Calculated properties

SevenNet-l3i5 (machine-learned potential) gives neutral V$_\text{Si}$ (site 2 of 8) in monoclinic HfTi$_{2}$TaSi$_{8}$ (Pm) (24-atom supercell, elemental reference states) a formation energy of 1.1 eV. r2SCAN+rVV10 predicts that neutral V$_\text{Se}$ (6-fold site) in laitakarite (Bi$_{4}$Se$_{3}$) (supercell of 28 atoms, under selenium-rich conditions) (remark: doubtful: it includes the strain energy of another functional's geometry) has a formation energy of 2.3 eV. SevenNet-l3i5 (machine-learned potential) gives a neutral Al vacancy in LuYAl2O6 (Imm2) (40-atom cell, from the pure elements) a formation energy of 11.5 eV. PBE+D3(BJ) predicts that neutral V$_\text{Ga}$ (site 3 of 4) in trigonal ordered GaSe$_{0.75}$S$_{0.25}$ (P3m1) (32-atom supercell, elemental reference states) has a formation energy of 2.7 eV. PBEsol+D3(BJ)-ATM predicts that neutral V$_\text{Ga}$ in delafossite copper gallium oxide (28-atom supercell, elemental reference states) has a formation energy of 6.4 eV. PBE+D3(BJ) gives neutral V$_\text{S}$ (site 6 of 6) in trigonal Mg$_{2}$CdZn$_{3}$S$_{6}$ (P3m1) (36-atom supercell, elemental reference states) (remark: doubtful: it includes the strain energy of another functional's geometry) a formation energy of 4.1 eV. DFT (PBE) gives neutral O$_\text{i}$ in δ-molybdenum mononitride (P6$_{3}$mc) (supercell of 32 atoms, under nitrogen-rich conditions) a formation energy of 4.3 eV. MACE-MPA-0 (machine-learned potential) gives neutral Si$_\text{Pb}$ (next to 1 Si) in a sheet of Pb$_{3}$SiC$_{2}$ (24-atom supercell, elemental reference states) a formation energy of 0.4 eV. PET-OMat-S (machine-learned potential) predicts that neutral V$_\text{P}$ in cubic aluminum phosphide (supercell of 54 atoms, under phosphorus-rich conditions) has a formation energy of 3.8 eV. vdW-DF predicts that a neutral Ag-on-Ir antisite (next to 2 Ag, 2 Ir, 4 Mo and 4 W) in W4Mo2Ir3Ag3 (Pm) (24-atom cell, from the pure elements) (remark: doubtful: it includes the strain energy of another functional's geometry) has a formation energy of 2.2 eV. DFT (PBEsol) gives neutral Se$_\text{Mo}$ in hexagonal ordered W$_{0.5}$Mo$_{0.5}$Se$_{2}$ (P-6m2) (24-atom supercell, elemental reference states) (remark: doubtful: it includes the strain energy of another functional's geometry) a formation energy of 5.1 eV. r2SCAN meta-GGA predicts that neutral Se$_\text{i}$ in trigonal ordered In$_{0.25}$Ga$_{0.75}$Se (P3m1) (32-atom supercell, elemental reference states) (remark: doubtful: it includes the strain energy of another functional's geometry) has a formation energy of 0.7 eV. r2SCAN meta-GGA predicts that a neutral Hf-on-Si antisite (next to 6 Hf and 2 Si) in C49 HfSi2 (Cmcm) (30-atom cell, Si-rich) has a formation energy of 2.8 eV. PET-OMat-S (machine-learned potential) predicts that neutral V$_\text{P}$ in rhombohedral InBPSb (R3m) (28-atom supercell, elemental reference states) has a formation energy of 1.7 eV. DFT (PBE) predicts that neutral V$_\text{K}$ in KBBF (KBe$_{2}$BO$_{3}$F$_{2}$) (36-atom supercell, elemental reference states) has a formation energy of 6.2 eV. DFT (PBE) gives a neutral Si-on-Nb antisite in NbSi2C3 (P3m1) (24-atom cell, from the pure elements) a formation energy of -0.3 eV.